Cr3Au5 (#65) was studied in DFT-HSE06 (remark: not the ground state), where its near-Fermi-level density of states (DOS, window half-width ≈ 0.4 eV) equals 0.291 states/eV per atom, its electron spin polarization in an energy window around EF equals 11.93 % and its maximum site-projected spin moment equals 4.148 Bohr magnetons.